DFT results

SiO2(101) (α-cristobalite, 4.9 single silanols/nm²), band of the C-H stretch of CH2 bonded to C and N (the higher in wavenumber of 2 such; one mode per cell) at the reacting site after the step O-H* + SiMe3(NEt2) → O-SiMe2(NEt2)* + CH4, A_cell = 1.6 nm²; r²SCAN+rVV10 (remark: the product may have lower forms); mean length of the stretching bonds: 1.094 Å; Cartesian force constant between the bond's two atoms (along the bond): 29.8 eV/Å²